Calculated properties

r2SCAN+rVV10 run on C₁₀H₆O₄ [Fdd2, no. 43] finished: electron density of states mass = 6.7 m_e, effective density of conduction states at 300 K = 4.4e+20 per cm³, distance to the next conduction band = 0.00 eV, hole mass = 7.4 m_e, hole density of states mass = 10 m_e, effective density of valence states at 300 K = 8.4e+20 per cm³